DFT results

| formula | space group | method | remark | formation enthalpy [eV atom⁻¹] |
|---|---|---|---|---|
| AlGaIn3Sb5 | R3m, #160 | DFT-r2SCAN | - | -0.23 |
| BaMg3 | P63/mmc | DFT (LDA) | doubtful: it includes the strain energy of another functional's geometry | 0.02 |